First-principles data

At the r2SCAN+rVV10 + harmonic transition-state theory on rescaled r2SCAN geometries and vibrations level, fluorine hopping between interstitial positions in trigonal Ta2N (P-31m) (in the slowest direction, along [001]) (remark: not checked against measurements; most of the impurity would be trapped at vacancies, so a measured diffusivity would be lower; reaching this path from the most stable site may cost more) shows a log10 of the diffusion coefficient in m²/s at 100 °C of -23.1, a log10 of the diffusion coefficient in m²/s at 400 °C of -15.6, a log10 of the diffusion coefficient in m²/s at 800 °C of -12.1, a diffusion Ea (local Arrhenius slope, 400 °C) of 1.25 eV and a log₁₀[D₀/(m² s⁻¹)] at 400 °C of -6.2.
According to r2SCAN+rVV10 + harmonic transition-state theory on rescaled r2SCAN geometries and vibrations, O migration by the interstitial mechanism in TiB2 (P6/mmm) (in the fastest direction, within the (001) plane) (remark: not checked against measurements; most of the impurity would be trapped at vacancies, so a measured diffusivity would be lower) has a log10 of the diffusion coefficient in m²/s at 100 °C of -17.3, a log10 of the diffusion coefficient in m²/s at 400 °C of -12.6, a log10 of the diffusion coefficient in m²/s at 800 °C of -10.4, a diffusion Ea (local Arrhenius slope, 400 °C) of 0.78 eV and a log₁₀[D₀/(m² s⁻¹)] at 400 °C of -6.7.
According to r2SCAN + harmonic transition-state theory, an extra Cl atom in amorphous Ta2N (mean over cells, no tunneling) (remark: not checked against measurements; the glass itself settled at a site, which makes this unsure; a saddle's energy may be too low, if the glass itself settled; a most stable site has a host atom moved to another place, and a lower one may have been missed; an unconverged hop may be higher; a cell of the glass isn't fully settled; for H in metallic glasses such barriers are mostly above the measured ones; a learned potential made the glass; may be off by several orders of magnitude) has a log₁₀ D (D in m²/s) at 25 °C of -70.8, a log₁₀ D (D in m²/s) at 100 °C of -58.0 and a log₁₀ D (D in m²/s) at 400 °C of -35.3.
According to PBEsol + harmonic transition-state theory on rescaled r2SCAN geometries and vibrations, helium hopping between interstitial positions in orthorhombic NiSi (Pnma) (on the way He takes a site of Si and pushes that atom out, in the fastest direction, along [010]) (remark: not checked against measurements; most of the impurity would be trapped at vacancies, so a measured diffusivity would be lower) has a log10 of the diffusion coefficient in m²/s at 100 °C of -19.8, a log10 of the diffusion coefficient in m²/s at 400 °C of -13.6, a log10 of the diffusion coefficient in m²/s at 800 °C of -10.6, a diffusion Ea (local Arrhenius slope, 400 °C) of 1.04 eV and a log₁₀[D₀/(m² s⁻¹)] at 400 °C of -5.8.
According to RPBE + harmonic transition-state theory on rescaled r2SCAN geometries and vibrations, bromine hopping between interstitial positions in orthorhombic TiSi2 (Fddd) (at rest Br takes a site of Si and pushes that atom out, with a the shortest axis and c the longest, in the fastest direction, along [001]) (remark: not checked against measurements; the small cell strains the saddle, raising its energy; most of the impurity would be trapped at vacancies, so a measured diffusivity would be lower) has a log10 of the diffusion coefficient in m²/s at 100 °C of -34.6, a log10 of the diffusion coefficient in m²/s at 400 °C of -22.2, a log10 of the diffusion coefficient in m²/s at 800 °C of -16.4, a diffusion Ea (local Arrhenius slope, 400 °C) of 2.07 eV and a log₁₀[D₀/(m² s⁻¹)] at 400 °C of -6.7.
At the r2SCAN+rVV10 + harmonic transition-state theory on rescaled r2SCAN geometries and vibrations level, argon hopping between interstitial positions in tetragonal Al2Cu (I4/mcm) (in the fastest direction, along [001]) (remark: not checked against measurements; the small cell strains the interstitial, raising its energy; the small cell strains the saddle, raising its energy; one saddle of the network is mostly a move of host atoms, with an assumed prefactor; most of the impurity would be trapped at vacancies, so a measured diffusivity would be lower) shows a log10 of the diffusion coefficient in m²/s at 100 °C of -10.6, a log10 of the diffusion coefficient in m²/s at 400 °C of -9.1, a log10 of the diffusion coefficient in m²/s at 800 °C of -8.4, a diffusion Ea (local Arrhenius slope, 400 °C) of 0.26 eV and a log₁₀[D₀/(m² s⁻¹)] at 400 °C of -7.1.
At the RPBE + harmonic transition-state theory on rescaled r2SCAN geometries and vibrations level, carbon hopping between interstitial positions in tetragonal Ti2N (P42/mnm) (at rest C takes a site of N and pushes that atom out, in the slowest direction, within the (001) plane) (remark: not checked against measurements; the lowest interstitial has a host atom off its site, which may take a high barrier to reach; in the undisturbed crystal it would dissolve less, bind to vacancies much more strongly and perhaps move faster; reaching this path from the most stable site may cost more) shows a log10 of the diffusion coefficient in m²/s at 100 °C of -43.9, a log10 of the diffusion coefficient in m²/s at 400 °C of -27.6, a log10 of the diffusion coefficient in m²/s at 800 °C of -20.1, a diffusion Ea (local Arrhenius slope, 400 °C) of 2.69 eV and a log₁₀[D₀/(m² s⁻¹)] at 400 °C of -7.4.
According to PBEsol + harmonic transition-state theory on rescaled r2SCAN geometries and vibrations, H migration by the interstitial mechanism in NiAl (Pm-3m) (no tunneling) (remark: not checked against measurements) has a log10 of the diffusion coefficient in m²/s at 100 °C of -14.1, a log10 of the diffusion coefficient in m²/s at 400 °C of -10.6, a log10 of the diffusion coefficient in m²/s at 800 °C of -9.0, a diffusion Ea (local Arrhenius slope, 400 °C) of 0.58 eV and a log₁₀[D₀/(m² s⁻¹)] at 400 °C of -6.2.
At the r2SCAN + harmonic transition-state theory level, nitrogen hopping between interstitial positions in cubic AlOs (Pm-3m) (remark: not checked against measurements) shows a log10 of the diffusion coefficient in m²/s at 100 °C of -31.8, a log10 of the diffusion coefficient in m²/s at 400 °C of -20.3, a log10 of the diffusion coefficient in m²/s at 800 °C of -14.9, a diffusion Ea (local Arrhenius slope, 400 °C) of 1.92 eV and a log₁₀[D₀/(m² s⁻¹)] at 400 °C of -5.9.
At the r2SCAN+rVV10 + harmonic transition-state theory on rescaled r2SCAN geometries and vibrations level, H migration by the interstitial mechanism in W2C (P-31m) (no tunneling, in the slowest direction, along [001]) (remark: not checked against measurements; most of the impurity would be trapped at vacancies, so a measured diffusivity would be lower; reaching this path from the most stable site may cost more) shows a log10 of the diffusion coefficient in m²/s at 100 °C of -20.7, a log10 of the diffusion coefficient in m²/s at 400 °C of -14.3, a log10 of the diffusion coefficient in m²/s at 800 °C of -11.5, a diffusion Ea (local Arrhenius slope, 400 °C) of 1.03 eV and a log₁₀[D₀/(m² s⁻¹)] at 400 °C of -6.6.
According to PBEsol + harmonic transition-state theory on rescaled r2SCAN geometries and vibrations, a single O atom inserted into amorphous Ti42Si8N50 (mean over cells, no tunneling) (remark: not checked against measurements; a saddle's energy may be too low, if the glass itself settled; for H in metallic glasses such barriers are mostly above the measured ones; a learned potential made the glass; may be off by several orders of magnitude) has a log₁₀ D (D in m²/s) at 25 °C of -46.6, a log₁₀ D (D in m²/s) at 100 °C of -38.6 and a log₁₀ D (D in m²/s) at 400 °C of -24.3.
At the PBEsol + harmonic transition-state theory on rescaled r2SCAN geometries and vibrations level, a single H atom inserted into amorphous Ir45Ta55 (mean over cells, no tunneling) (remark: the same calculation in r2SCAN missed its lab check on diffusion barriers; for H in metallic glasses such barriers are mostly above the measured ones; a learned potential made the glass; may be off by several orders of magnitude) shows a log₁₀ D (D in m²/s) at 25 °C of -22.8, a log₁₀ D (D in m²/s) at 100 °C of -19.5 and a log₁₀ D (D in m²/s) at 400 °C of -13.7.
According to r2SCAN+rVV10 + harmonic transition-state theory on rescaled r2SCAN geometries and vibrations, boron hopping between interstitial positions in hexagonal AlTi2C (P63/mmc) (in the fastest direction, within the (001) plane) (remark: not checked against measurements) has a log10 of the diffusion coefficient in m²/s at 100 °C of -21.3, a log10 of the diffusion coefficient in m²/s at 400 °C of -14.5, a log10 of the diffusion coefficient in m²/s at 800 °C of -11.4, a diffusion Ea (local Arrhenius slope, 400 °C) of 1.12 eV and a log₁₀[D₀/(m² s⁻¹)] at 400 °C of -6.1.
At the r2SCAN + harmonic transition-state theory level, nitrogen hopping between interstitial positions in tetragonal AlTi (P4/mmm) (in the slowest direction, along [001]) (remark: not checked against measurements; run without spin, though r2SCAN would give the crystal moments; reaching this path from the most stable site may cost more) shows a log10 of the diffusion coefficient in m²/s at 100 °C of -38.6, a log10 of the diffusion coefficient in m²/s at 400 °C of -23.9, a log10 of the diffusion coefficient in m²/s at 800 °C of -17.0, a diffusion Ea (local Arrhenius slope, 400 °C) of 2.45 eV and a log₁₀[D₀/(m² s⁻¹)] at 400 °C of -5.5.
At the r2SCAN+rVV10 + harmonic transition-state theory on rescaled r2SCAN geometries and vibrations level, oxygen hopping between interstitial positions in hexagonal Pd2Si (P-62m) (in the fastest direction, along [001]) (remark: not checked against measurements; one saddle of the network is mostly a move of host atoms, with an assumed prefactor; reaching this path from the most stable site may cost more) shows a log10 of the diffusion coefficient in m²/s at 100 °C of -21.0, a log10 of the diffusion coefficient in m²/s at 400 °C of -14.7, a log10 of the diffusion coefficient in m²/s at 800 °C of -11.8, a diffusion Ea (local Arrhenius slope, 400 °C) of 1.05 eV and a log₁₀[D₀/(m² s⁻¹)] at 400 °C of -6.9.
At the PBEsol + harmonic transition-state theory on rescaled r2SCAN geometries and vibrations level, B migration by the interstitial mechanism in Ru (P63/mmc) (in the slowest direction, within the (001) plane) (remark: the same calculation in r2SCAN missed its lab check on diffusivities) shows a log10 of the diffusion coefficient in m²/s at 100 °C of -33.7, a log10 of the diffusion coefficient in m²/s at 400 °C of -21.1, a log10 of the diffusion coefficient in m²/s at 800 °C of -15.2, a diffusion Ea (local Arrhenius slope, 400 °C) of 2.10 eV and a log₁₀[D₀/(m² s⁻¹)] at 400 °C of -5.4.
According to r2SCAN+rVV10 + harmonic transition-state theory on rescaled r2SCAN geometries and vibrations, fluorine hopping between interstitial positions in hexagonal TaSi2 (P6222) (in the slowest direction, nearly isotropic) (remark: not checked against measurements; most of the impurity would be trapped at vacancies, so a measured diffusivity would be lower) has a log10 of the diffusion coefficient in m²/s at 100 °C of -14.6, a log10 of the diffusion coefficient in m²/s at 400 °C of -11.0, a log10 of the diffusion coefficient in m²/s at 800 °C of -9.4, a diffusion Ea (local Arrhenius slope, 400 °C) of 0.59 eV and a log₁₀[D₀/(m² s⁻¹)] at 400 °C of -6.5.
At the PBEsol + harmonic transition-state theory on rescaled r2SCAN geometries and vibrations level, hydrogen hopping between interstitial positions in cubic AlRu (Pm-3m) (no tunneling) (remark: not checked against measurements) shows a log10 of the diffusion coefficient in m²/s at 100 °C of -8.6, a log10 of the diffusion coefficient in m²/s at 400 °C of -7.7, a log10 of the diffusion coefficient in m²/s at 800 °C of -7.3, a diffusion Ea (local Arrhenius slope, 400 °C) of 0.15 eV and a log₁₀[D₀/(m² s⁻¹)] at 400 °C of -6.6.
At the RPBE + harmonic transition-state theory on rescaled r2SCAN geometries and vibrations level, hydrogen hopping between interstitial positions in tetragonal AlTiN2 (I41/amd) (no tunneling, in the slowest direction, along [001]) (remark: not checked against measurements; most of the impurity would be trapped at vacancies, so a measured diffusivity would be lower) shows a log10 of the diffusion coefficient in m²/s at 100 °C of -10.6, a log10 of the diffusion coefficient in m²/s at 400 °C of -8.7, a log10 of the diffusion coefficient in m²/s at 800 °C of -7.9, a diffusion Ea (local Arrhenius slope, 400 °C) of 0.31 eV and a log₁₀[D₀/(m² s⁻¹)] at 400 °C of -6.4.
At the r2SCAN + harmonic transition-state theory level, a single O atom inserted into amorphous Ru50Ta50 (mean over cells, no tunneling) (remark: not checked against measurements; for H in metallic glasses such barriers are mostly above the measured ones; a learned potential made the glass; may be off by several orders of magnitude) shows a log₁₀ D (D in m²/s) at 25 °C of -35.8, a log₁₀ D (D in m²/s) at 100 °C of -29.9 and a log₁₀ D (D in m²/s) at 400 °C of -19.5.
At the r2SCAN + harmonic transition-state theory level, fluorine hopping between interstitial positions in tetragonal Al3Nb (I4/mmm) (in the slowest direction, along [001]) (remark: not checked against measurements; a lower path may have been missed; the barrier differs much at the rougher settings that chose the path) shows a log10 of the diffusion coefficient in m²/s at 100 °C of -22.5, a log10 of the diffusion coefficient in m²/s at 400 °C of -15.3, a log10 of the diffusion coefficient in m²/s at 800 °C of -12.0, a diffusion Ea (local Arrhenius slope, 400 °C) of 1.19 eV and a log₁₀[D₀/(m² s⁻¹)] at 400 °C of -6.4.
According to r2SCAN + harmonic transition-state theory, hydrogen hopping between interstitial positions in hexagonal TaB2 (P6/mmm) (no tunneling, in the fastest direction, within the (001) plane) (remark: not checked against measurements; the real crystal is probably full of vacancies, unlike this ideal one; most of the impurity would be trapped at vacancies, so a measured diffusivity would be lower) has a log10 of the diffusion coefficient in m²/s at 100 °C of -12.3, a log10 of the diffusion coefficient in m²/s at 400 °C of -9.7, a log10 of the diffusion coefficient in m²/s at 800 °C of -8.5, a diffusion Ea (local Arrhenius slope, 400 °C) of 0.43 eV and a log₁₀[D₀/(m² s⁻¹)] at 400 °C of -6.5.
At the r2SCAN + harmonic transition-state theory level, carbon hopping between interstitial positions in cubic Al2Au (Fm-3m) (remark: not checked against measurements) shows a log10 of the diffusion coefficient in m²/s at 100 °C of -18.4, a log10 of the diffusion coefficient in m²/s at 400 °C of -12.7, a log10 of the diffusion coefficient in m²/s at 800 °C of -10.1, a diffusion Ea (local Arrhenius slope, 400 °C) of 0.94 eV and a log₁₀[D₀/(m² s⁻¹)] at 400 °C of -5.6.
According to PBEsol + harmonic transition-state theory on rescaled r2SCAN geometries and vibrations, iodine hopping between interstitial positions in cubic Cu (Fm-3m) (at rest I takes a site of Cu and pushes that atom out) (remark: not checked against measurements; the small cell strains the interstitial, raising its energy; the small cell strains the saddle, raising its energy; most of the impurity would be trapped at vacancies, so a measured diffusivity would be lower) has a log10 of the diffusion coefficient in m²/s at 100 °C of -21.7, a log10 of the diffusion coefficient in m²/s at 400 °C of -15.4, a log10 of the diffusion coefficient in m²/s at 800 °C of -12.4, a diffusion Ea (local Arrhenius slope, 400 °C) of 1.05 eV and a log₁₀[D₀/(m² s⁻¹)] at 400 °C of -7.5.